DFT results

BaSrHf2O6 (Pmn21) was studied in r²SCAN, where its net spin moment equals 0.00 μ_B/atom.

NaLa2FeO6 (P21/c) was studied in r²SCAN+U, where its net spin moment equals 0.00 μ_B/atom.

Within r²SCAN+U, CuNiO2 (Cmmm) is found to have a net spin moment of 0.00 μ_B/atom.

Within r²SCAN, IrPtP4 (P21/c) is found to have a net spin moment of 0.00 μ_B/atom.

Within r²SCAN, Ti6Ta2O (I4/mmm) is found to have a net spin moment of 0.21 μ_B/atom.

V3NiB5 (Cmcm) was studied in r²SCAN (remark: the magnetic order is undecided), where its net spin moment equals 0.02 μ_B/atom.

Within r²SCAN, CaAl2O4 (calcium monoaluminate) (I-4) is found to have a net spin moment of 0.00 μ_B/atom.

BaAg6Al4Ge2O12 (C2/m) was studied in r²SCAN, where its net spin moment equals 0.00 μ_B/atom.

PdBi2 (I4/mmm) was studied in r²SCAN+rVV10, where its net spin moment equals 0.00 μ_B/atom.

Within PBEsol, Sc6RuSe2 (P-62m) is found to have a net spin moment of 0.00 μ_B/atom.

delafossite copper indium oxide (R-3m) was studied in r²SCAN, where its net spin moment equals 0.00 μ_B/atom.

Ti2V2W2Zn (P4/mmm) was studied in r²SCAN, where its net spin moment equals 0.00 μ_B/atom.